Calculated properties

* reaction Pt(acac)* → Pt(CH3C(O)CHC(CH2)O)* + H* on Si-terminated PtSi(011) (axes b < a < c), acac: acetylacetonate: harmonic transition-state theory on rev-vdW-DF2 (remark: this method missed its lab check on barriers; the barrier may be too low, as DFT didn't follow the whole path) lg(k_fwd/s⁻¹) at 200 °C 2.7, lg(k_fwd/s⁻¹) at 300 °C 4.4, lg(k_fwd/s⁻¹) at 400 °C 5.7, log10 kb (s⁻¹ per site, unit coverages) at 300 °C 3.4
* surface step Mo(OH)(ads) → Mo(ads) + OH(ads) on Mo3Si(110) with Si termination: harmonic transition-state theory on r2SCAN+rVV10//rev-vdW-DF2 (remark: the same calculation in rev-vdW-DF2 missed its lab check on barriers) lg(k_fwd/s⁻¹) at 200 °C 4.3, lg(k_fwd/s⁻¹) at 300 °C 5.6, lg(k_fwd/s⁻¹) at 400 °C 6.5, log10 kb (s⁻¹ per site, unit coverages) at 300 °C 11.0
* step in which adsorbed H2O and adsorbed F react to give adsorbed HF and adsorbed OH on Rh(111): harmonic transition-state theory on r2SCAN+rVV10//rev-vdW-DF2 (remark: the same calculation in rev-vdW-DF2 missed its lab check on barriers; a lower minimum lies just before the saddle; the slab's lower magnetic state isn't used) base-10 logarithm of the per-site forward rate constant in s⁻¹ at 200 °C and unit coverages 10.7, base-10 logarithm of the per-site forward rate constant in s⁻¹ at 300 °C and unit coverages 11.2, base-10 logarithm of the per-site forward rate constant in s⁻¹ at 400 °C and unit coverages 11.5
* Ti(NH2)Cl2 + H → Ti(NH2)Cl + HCl reaction with all species adsorbed on N/Ti-terminated TiN(100): harmonic transition-state theory on RPBE//rev-vdW-DF2 (remark: only an estimate, as no saddle converged; a reactant or product has no intact minimum) base-10 logarithm of the per-site forward rate constant in s⁻¹ at 200 °C and unit coverages -7.2, base-10 logarithm of the per-site forward rate constant in s⁻¹ at 300 °C and unit coverages -3.5, base-10 logarithm of the per-site forward rate constant in s⁻¹ at 400 °C and unit coverages -0.9
* dissociation of adsorbed N2 into 2 N adatoms on Mo(110) with NH preadsorbed at 12.5 nm⁻², slab cell with a surface area of 1.12 nm²: harmonic transition-state theory on optB88-vdW//rev-vdW-DF2 (remark: the same calculation in rev-vdW-DF2 missed its lab check on clean surfaces' barriers; the layer rearranges into a higher form than its reference, and a lower one may exist) lg(k_fwd/s⁻¹) at 200 °C -0.6, lg(k_fwd/s⁻¹) at 300 °C 1.6, lg(k_fwd/s⁻¹) at 400 °C 3.2, log10 kb (s⁻¹ per site, unit coverages) at 300 °C -12.0, log10(reaction probability per collision from the gas) at 300 °C, site blocking by the layer ignored -9.3
* CH2CO(ads) → CH2(ads) + CO(ads) on Ru(0001): harmonic transition-state theory on optB88-vdW//rev-vdW-DF2 (remark: the same calculation in rev-vdW-DF2 missed its lab check on barriers; no saddle, as the path falls straight to the products) lg(k_fwd/s⁻¹) at 200 °C 9.5, lg(k_fwd/s⁻¹) at 300 °C 10.2, lg(k_fwd/s⁻¹) at 400 °C 10.8, log10 kb (s⁻¹ per site, unit coverages) at 300 °C 2.7, log10 γ at 300 °C, γ = reaction probability per gas-surface collision 0.0
* the reaction HCHO* → CH2* + O* on Mo/N-terminated β-Mo2N(001): harmonic transition-state theory on rev-vdW-DF2 (remark: this method missed its lab check on barriers) lg(k_fwd/s⁻¹) at 200 °C 2.5, lg(k_fwd/s⁻¹) at 300 °C 4.4, lg(k_fwd/s⁻¹) at 400 °C 5.8, log10 kb (s⁻¹ per site, unit coverages) at 300 °C -1.1, log10 γ at 300 °C, γ = reaction probability per gas-surface collision 0.0
* dissociation of adsorbed SiCl3CH3 into SiCl2CH3* and Cl* on Si-terminated t-MoSi2(112) (tetragonal): harmonic transition-state theory on RPBE//rev-vdW-DF2 (remark: the reactant is unbound in this method, so this means little) lg(k_fwd/s⁻¹) at 200 °C 1.7, lg(k_fwd/s⁻¹) at 300 °C 3.5, lg(k_fwd/s⁻¹) at 400 °C 4.8